formula  case  functional  remark  relaxation energy in charge state 0, from the equilibrium geometry of charge state -1 [eV]  Huang–Rhys factor S for relaxation in charge state 0 from the geometry of charge state -1  effective phonon frequency ħΩ for charge state 0 in the 0/-1 configuration coordinate diagram [meV]  relaxation energy in charge state -1, from the equilibrium geometry of charge state 0 [eV]  Huang–Rhys factor S for relaxation in charge state -1 from the geometry of charge state 0  effective phonon frequency ħΩ for charge state -1 in the 0/-1 configuration coordinate diagram [meV]
monoclinic hafnium oxide  complex formed by Sn on the Hf site and C on the O site (Sn_Hf–C_O), at the O site with 3 Hf neighbors (average distance 2.08 Å), spin moment 2 μB in the 0 charge state and 1 μB in the -1 charge state, with the -1 charge state in a metastable structure  HISS  one charge is never the lowest (negative U); the spin is unsure; such values missed their lab check  1.11  29  33  1.15  29  34